## HfTaSnS6 (space group Cm)
rev-vdW-DF2 results
average Ta-site bond length (6 nearest neighbors): 2.481 Å

## Ta3VN5 (space group Cm)
r2SCAN meta-GGA results
average Ta-site bond length (6 nearest neighbors): 2.131 Å

## TaMo3SSe7 (space group Pm)
r²SCAN+D3(BJ) results
average Ta-site bond length (6 nearest neighbors): 2.542 Å

## Ta3VMoC5 (space group Cm)
r2SCAN meta-GGA results
average Ta-site bond length (6 nearest neighbors): 2.200 Å

## HfTa3N4 (space group C2/m)
r2SCAN meta-GGA results
average Ta-site bond length (6 nearest neighbors): 2.241 Å

## SnTaPt2Se8 (space group P2/m)
r²SCAN+rVV10 results
average Ta-site bond length (6 nearest neighbors): 2.603 Å

## TaSnTeS2Se (space group Cm)
r²SCAN+rVV10 results
average Ta-site bond length (6 nearest neighbors): 2.607 Å

## Ta2GaCl6 (space group C2/m)
r²SCAN+rVV10 results
average Ta-site bond length (6 nearest neighbors): 2.514 Å

## Ca2Ta2O7 (space group P21)
r2SCAN meta-GGA results
average Ta-site bond length (6 nearest neighbors): 2.000 Å

## Ta3SnO8 (space group P2)
r2SCAN meta-GGA results
average Ta-site bond length (6 nearest neighbors): 2.037 Å